Q: What does HSE06 give for a carbon substitutional on oxygen in Sb2S3O12 (#14) (4e (0.16, 0.56, 0.4))?
A: The charge-state transition level (0/2+) referenced to the VBM is 2.56 eV, the charge-state transition level (0/2+) under the CBM is 3.02 eV, the charge-state transition level (2-/0) referenced to the VBM is 2.88 eV and the charge-state transition level (2-/0) under the CBM is 2.70 eV.

Task: estimate the HSE06 result for a tungsten substitutional on tantalum in weberite-type TaY3O7 (#20).
Answer: charge-state transition level (0/1+) referenced to the VBM 3.20 eV, donor ionization energy (0/1+) 1.94 eV, charge-state transition level (3-/2-) referenced to the VBM 4.24 eV and charge-state transition level (3-/2-) under the CBM 0.90 eV

Q: What does r2SCAN give for dilute-limit Ag incorporation in zirconium copper oxide Zr3CuO (#63) (remark: it replaces Cu; with a chemical potential of -0.34 eV for the replaced atom)?
A: The heat of solution ΔH_sol from the pure element is 0.24 eV.

Task: estimate the HSE06 result for a random solid solution of Ca0.75Y0.25VO3 (#62).
Answer: theoretical VBM–CBM gap 1.3 eV

Task: estimate the r2SCAN+rVV10 result for the (111) surface of Y2CaSe2S2 (#10) (S-terminated, with CaY2Se2 beneath).
Answer: mean of the two principal surface stresses (tension positive) 0.7 N/m

Q: What does HSE06 give for the (210) surface of Al4Sb3As (P-43m) (ending in half a plane of Al over 2 Sb, from the bulk band edges)?
A: The ionization potential (IP) is 5.2 eV.

Task: estimate the r2SCAN with HSE06 band edges result for a vacant tellurium site in CuSrTeF (#129) (at the chemical potential limit most favorable to the defect) (remark: further charges may be stable).
Answer: defect formation energy at mid-gap 2.45 eV

Task: estimate the r2SCAN+rVV10 result for a neutral vacant arsenic site in ordered InSb0.5As0.5 (#122) (in the arsenic-rich limit).
Answer: formation energy E_f 2.7 eV

Q: What does r2SCAN give for a neutral vacant phosphorus site in chopinite Mg3P2O8 (in the phosphorus-rich limit)?
A: The formation energy without structural relaxation is 16.47 eV and the Δμ_tot is 1 Bohr magnetons.

Task: estimate the r2SCAN with HSE06 band edges result for a cerium substitutional on barium in BaSiN2 (#64).
Answer: charge-state transition level (1+/2+) referenced to the VBM 0.36 eV, charge-state transition level (1+/2+) under the CBM 3.76 eV, charge-state transition level (0/1+) referenced to the VBM 2.98 eV, donor ionization energy (0/1+) 1.14 eV, acceptor ionization energy (1-/0) 3.61 eV and charge-state transition level (1-/0) under the CBM 0.52 eV

Q: What does r2SCAN give for the (001) surface of Pr2Tl intermetallic (#59) (terminated by a half-occupied layer of Pr, with Pr beneath and, on the other side, terminated by a half-occupied layer of Pr, with PrTl beneath)?
A: The surface energy γ̄ (mean of top and bottom surfaces) is 0.91 J m⁻² and the azimuthally averaged mean surface stress (tensile > 0) is 0.9 N/m.

Q: What does r2SCAN give for the (001) surface of Nb4FeSi (P4/mcc) (ending in 4 Nb over FeSi)?
A: The workfunction is 4.1 eV.